DFT results

## a single Cr adatom on Hf(0001)
GGA-PBEsol results
d(ad–Hf), shortest, most stable site: 2.72 Å
adatom z coordinate at its ground-state site, with the clean surface's topmost atom at z = 0: 2.01 Å
size of the adatom's Hirshfeld spin moment at its lowest-energy binding site: 3.73 Bohr magnetons
E(hcp) − E(fcc): 0.017 eV

## acac ligand loss from Al(acac)* to give Al* + acac* on Rh(100), acac: acetylacetonate
RPBE//rev-vdW-DF2 results
remark: DFT didn't follow the whole path
E_a from the adsorbed reactant: 0.95 eV

## the gas-phase abstraction MoH2(EtCp)2 + CH3 → MoH2(cyclo[C(CH2CH2)CHCHCHCH])(EtCp) + CH4
r2SCAN-D4//ωB97X-D3(BJ) results
remark: the same calculation in ωB97M-V missed its lab check on activation energies
activation enthalpy ΔH‡ at 298 K for the doublet pathway from isolated reactants: 42.8 kJ/mol

## amorphous In-Ga-Zn oxide (In:Ga:Zn = 4:1:1), In atom (bonded to 5 O; to 6 O without the defect; 2.64 Å from the defect) at interstitial H (charge -1; as H on metal; nearest metals In at 1.8 Å, Zn at 2.0 Å, In at 2.6 Å, Ga at 3.0 Å and Ga at 3.2 Å)
LAK on r2SCAN geometries results
remark: such values missed their lab check, which had only other elements; a learned potential made the glass; usually not the lowest form at this charge
C_Q(¹¹⁵In): 328 MHz

## reaction CH4* → CH3* + H* on Ru/Si-terminated CsCl-type RuSi(110) precovered with 8.2 CH3 per nm², 0.97 nm² of surface per periodic cell
harmonic transition-state theory on optB88-vdW//rev-vdW-DF2 results
remark: the same calculation in rev-vdW-DF2 missed its lab check on clean surfaces' barriers; the barrier may be too high, as the path starts above the reactants' lowest state; the surface itself rearranges; the layer rearranges into a higher form than its reference, and a lower one may exist
log10 of the unblocked reaction probability per gas-surface encounter at 300 °C (no blocking by the layer): -18.4

## S at the Σ7 (0001) twist grain boundary in hcp Ru, substituting for Ru 1.1 Å from the boundary plane, one solute atom per 1.33 nm²
r²SCAN results
remark: this method missed its lab check
segregation energy from substitutional solution in bulk ruthenium (negative when the solute is bound): -0.35 eV

## trigonal niobium subnitride [P3̄1m], vacancy-assisted lithium migration, at a Nb lattice site with a paired Nb vacancy, rich limits bounded by the pure elements or by spontaneously forming vacancies, no competing compounds included
r²SCAN results
remark: this method missed its lab check; diffusion in real samples may be far faster
Q with thermal equilibrium vacancies (Nb-rich limit): 5.78 eV
Q with thermal equilibrium vacancies (N-rich limit): 4.20 eV

## HBr on Br-precovered Mo(321) (6.3 Br/nm²), 1.11 nm² of surface per periodic cell
rev-vdW-DF2 results
remark: this method missed its lab check on clean surfaces; it binds differently on the clean surface
adsorption energy relative to that on the clean surface (positive = destabilized): 0.39 eV